r2SCAN+U+rVV10 run on Cu3SiO4 (space group I-42m), (111) surface (remark: perhaps lowered by a distortion) finished: specific surface energy = 0.9 J/m2
r2SCAN+rVV10 run on Bi2(SeO3)2(SeO4) (space group C2/c, #15), (310) surface finished: specific surface energy = 0.4 J/m2
r²SCAN run on Zn2VO4 (space group Imma, #74), (211) surface (remark: may be polar) finished: specific surface energy = 1.1 J/m2
r2SCAN+rVV10 run on NiHfBr6 (space group P-31c, #163), (0001) surface finished: specific surface energy = 0.1 J/m2
r2SCAN+rVV10 run on MgSnBi2 (space group I-42d, #122), (112) surface finished: specific surface energy = 0.5 J/m2
GGA-PBEsol run on HfTi2N4 (space group Cmcm, #63), (130) surface finished: specific surface energy = 1.7 J/m2
r²SCAN run on Na2CaSnS4 (space group I-4, #82), (100) surface finished: specific surface energy = 0.5 J/m2
r2SCAN+rVV10 run on PbSnS2 (space group Pmn21, #31), (120) surface finished: specific surface energy = 0.6 J/m2
r²SCAN run on Rb3Ta(O2)4 (rubidium tetraperoxotantalate) (space group I-42m, #121), (301) surface (remark: may be polar) finished: specific surface energy = 0.4 J/m2
r2SCAN+rVV10 run on HfTiN2 (space group R-3m, #166), (10-17) surface finished: specific surface energy = 2.5 J/m2
r²SCAN run on In4GeS3 (space group I4/mmm, #139), (001) surface finished: specific surface energy = 0.3 J/m2
r²SCAN run on CdAlSbTe (space group R3m, #160), (01-15) surface (remark: may be polar) finished: specific surface energy = 0.6 J/m2
r2SCAN+rVV10 run on Pb7HfSn8Te16 (space group C2/m, #12), (22-1) surface finished: specific surface energy = 0.3 J/m2
r²SCAN run on MnFe4Ga (space group P-1, #2), (11-1) surface finished: specific surface energy = 2.1 J/m2
r²SCAN run on TiNbN2 (space group P63/mmc, #194), (10-10) surface finished: specific surface energy = 2.0 J/m2
r2SCAN+rVV10 run on HgGaSbTe (space group R3m, #160), (11-20) surface finished: specific surface energy = 0.4 J/m2
r²SCAN run on Li2Ga3SbO8 (space group R-3m), (02-21) surface (remark: may be polar) finished: specific surface energy = 1.5 J/m2
r²SCAN run on Zr4ZnGa3 (space group Pmm2), (001) surface finished: specific surface energy = 1.5 J/m2
r²SCAN run on Th2Cu2Sn (space group P4/mbm, #127), (111) surface finished: specific surface energy = 1.3 J/m2
r2SCAN+rVV10 run on SrMg2Sb2 (space group P-3m1, #164), (10-11) surface finished: specific surface energy = 0.6 J/m2
r²SCAN run on Na2In2SiS6 (space group Cc, #9), (201) surface (remark: perhaps lowered by a distortion) finished: specific surface energy = 0.4 J/m2
r2SCAN+rVV10 run on Y5AuTe4 (space group I4/m, #87), (310) surface finished: specific surface energy = 0.8 J/m2
r²SCAN run on KBi4Cu3W8O32 (space group P-1, #2), (110) surface finished: specific surface energy = 0.5 J/m2
r2SCAN+rVV10 run on Ag3InI6 (space group C2, #5), (10-1) surface finished: specific surface energy = 0.2 J/m2